Calculated properties

## AlN (10-10) surface, NH2:Al = 1:1 and H:N = 1:1 in the top layer, NH2 on Al and H on N, reaction N-AlMe(OiPr)* + NH3 + NH3 → N-Al(NH2)(OiPr)* + CH4 + NH3 (co-reactant's ligand exchange; following N-H* + AlMe2(OiPr) → N-AlMe(OiPr)* + CH4; the grafted Al is bonded to one N and one NH2 of the surface), cell cross-section 0.93 nm² parallel to the surface
ωB97M-V//r2SCAN+rVV10 results
remark: not checked against measurements
adsorption energy of both molecules together, before reaction, negative if bound: -0.87 eV
E(separated products) − E(separated reactants): -0.16 eV
best-site reaction energy including product desorption, from separated reactants to separated products (best of the sites found): -1.06 eV
E(adsorbed products) − E(separated reactants), before desorption: -0.84 eV
total desorption energy for the two gaseous byproducts: 0.68 eV

## amorphous SiO2 slab with an areal density of 4.1 OH per nm², etch step (*O)2SiF2 + HF(g) + HF(g) → (*O)SiF3 + *OH + HF(g) (HF breaking the Si-O back bond, with a second HF as the proton's relay; once the site has reacted with 1 HF), initial first coordination shell of one Si: F at 1.57, 1.58 Å and O at 1.59, 1.61 Å, in-plane cell area 1.45 nm²
ωB97M-V//r2SCAN+rVV10 results
remark: not checked against measurements; one patch of a glass that a learned potential made; one site of one small amorphous model; the surface is metastable, as it has a lower form
total binding energy of the two co-adsorbed molecules before reaction (negative if bound): -1.18 eV
energy of reaction between the separated reactants and the separated products: -0.62 eV
energy of the adsorbed products relative to the separated reactants, before desorption: -1.11 eV
desorption energy (E_des) of the gas-phase product: 0.49 eV

## β-Si3N4(0001) with 6.0 NH2 and 6.0 NH per nm², etch step (*N)2(*NH)SnF + HF(g) + H2O(g) → (*N)2SnF2···*NH2 + H2O(g) (HF adding across the Sn-N back bond (to *NH), with H2O as the proton's relay; Sn in place of the reacting Si atom), 1.50 nm² cell
HSE06-D3(BJ)//r2SCAN+rVV10 with a ωB97M-V cluster correction results
remark: not checked against measurements
total binding energy of the two coadsorbed reactants relative to the free molecules and surface (negative if bound): -1.23 eV
net energy change from isolated reactants to isolated products: -1.13 eV
reaction energy ΔE_r (free reactants to adsorbed products, desorption excluded): -1.58 eV
desorption energy of the gas-phase product: 0.45 eV

## Si(110), with one H on each top Si atom, etch step (*Si)(*SiH)SiF2 + HF(g) + HF(g) → (*SiH)SiF3 + *SiH + HF(g) (HF breaking the Si-Si back bond, with a second HF as the proton's relay; once the site has reacted with 1 HF), 1.25 nm² cell
HSE06-D3(BJ)//r2SCAN+rVV10 with a ωB97M-V cluster correction results
remark: not checked against measurements
total binding energy of the two coadsorbed reactants relative to the free molecules and surface (negative if bound): -0.63 eV
net energy change from isolated reactants to isolated products: -2.03 eV
reaction energy ΔE_r (free reactants to adsorbed products, desorption excluded): -2.13 eV
desorption energy of the gas-phase product: 0.10 eV

## monoclinic HfO2(-111) slab with a hydroxylated surface, OH densities 2.3 per nm² (terminal) and 2.3 per nm² (bridging), etch step *Hf + *OH + HCl(g) + H2O(g) → *Hf-Cl + H2O(g) + H2O(g) (HCl turning OH into H2O, with H2O as the proton's relay), simulation cell with a 1.31 nm² cross-section parallel to the surface
RPBE//r2SCAN+rVV10 results
remark: not checked against measurements
total binding energy of the two co-adsorbed molecules before reaction (negative if bound): -0.29 eV
energy of reaction between the separated reactants and the separated products: -0.20 eV
energy of the separated products relative to the separated reactants, at the most favourable site found: -0.40 eV
energy of the adsorbed products relative to the separated reactants, before desorption: -1.47 eV

## Si0.5Ge0.5(100)-(2×1), with one H on each dimer atom, etch step (*Si)SiF3 + HF(g) + H2O(g) → *SiH + H2O(g) + SiF4(g) (HF breaking the last Si-Si back bond, with H2O as the proton's relay; once the site has reacted with 2 HF), at a site where one Si atom starts bonded to F at 1.58, F at 1.59, F at 1.59, Si at 2.33 Å, 1.22 nm² cell
ωB97M-V//r2SCAN+rVV10 results
remark: not checked against measurements; one random arrangement of the alloy
total binding energy of the two co-adsorbed molecules before reaction (negative if bound): -0.72 eV
energy of reaction between the separated reactants and the separated products: -1.50 eV
energy of the adsorbed products relative to the separated reactants, before desorption: -2.06 eV
ΔE_des for both gaseous products: 0.56 eV

## H/Ge(110) at a coverage of one H on every top-layer Ge atom, etch step (*Ge)(*GeH)2GeH + HF(g) + NH3(g) → (*Ge)(*GeH)2GeF + H2(g) + NH3(g) (HF replacing H, with NH3 as the proton's relay), computational cell spanning 1.36 nm² in the surface plane
rev-vdW-DF2//r2SCAN+rVV10 results
remark: not checked against measurements
total binding energy of the two coadsorbed reactants relative to the free molecules and surface (negative if bound): -0.88 eV
net energy change from isolated reactants to isolated products: -0.45 eV
reaction energy ΔE_r (free reactants to adsorbed products, desorption excluded): -0.78 eV
product desorption energy (total for both gas molecules): 0.33 eV

## GaN(0001), with three F for every four top Ga atoms, etch step *GaF2 + *N + HF(g) + HF(g) → *GaF2-F + *N-H + HF(g) (HF splitting its H-F bond over GaF2 and N, with a second HF as the proton's relay), simulation cell with a 1.05 nm² cross-section parallel to the surface
RPBE//r2SCAN+rVV10 results
remark: not checked against measurements; the polar slab has an unscreened field
total binding energy of the two co-adsorbed molecules before reaction (negative if bound): -1.09 eV